Calculated properties

CdAg2GeSe3S (Cm) by DFT-PBEsol -> formation energy -0.28 eV per atom
Ga2Zr3Sc (P-4m2) by DFT-r2SCAN -> density of states within about 0.2 eV of the Fermi level 0.723 states/eV per atom, Drude plasma energy (mean over directions) 3.190 eV, Drude plasma energy (in the basal plane) 3.453 eV, Drude plasma energy (along c) 2.587 eV, resistivity times mean free path, ρλ (mean over directions) 18.20 10⁻¹⁶ Ω m², resistivity times mean free path, ρλ (in the basal plane) 15.38 10⁻¹⁶ Ω m²
C2A (Ca2Al2O5) (Ima2) by r²SCAN+D4 (remark: without LO-TO splitting) -> highest zone-center phonon 831 cm⁻¹
FrPb2F5 (I4/mmm) by DFT-r2SCAN -> hole mass (harmonic mean over directions) 0.804 m_e
In5P2Sb3 (I-4m2) by DFT (LDA) -> volume 30.0 Å³ per atom
LuBa2PO6 (Fm-3m), +0.8% (001) biaxial strain by HISS+SOC (remark: without LO-TO splitting) -> highest zone-center phonon 803 cm⁻¹
rubidium dibromoiodate (RbIBr2) (R-3m) by DFT-r2SCAN -> electron effective mass 0.89 electron masses
Al2Se2Te (I4_1md), uniaxial [100] strain of -4.5% by DFT-PBEsol -> computed band gap 2.05 eV
Pt2Zr2Se7Te (P3m1) by DFT (LDA) -> volume 22.3 Å³ per atom
Pt2B (P4/mmm) by MS-B86bl -> volume 12.8 Å³ per atom
ZnTi4SiC2 (P-6m2) by DFT-HSE06 (remark: doubtful: it includes the strain energy of another functional's geometry) -> formation energy -0.80 eV per atom
LiSrN (I4mm) by DFT (LDA) -> volume 15.0 Å³ per atom